substrate-free film comprising 5 (111) cation planes of the cubic HfO2 crystal (P-43m), at -3% biaxial strain, bare, held to its symmetry by LDA on r²SCAN+rVV10 geometries (remark: not checked against measurements; keeps its phase only while its symmetry is held) → surface energy γ (mean of both faces, relative to the equally strained crystal) 1.2 J m-2, formation energy from unstrained monoclinic (P21/c) bulk 456.5 meV per cation, vacuum level difference between the polar faces (positive minus negative) -0.53 eV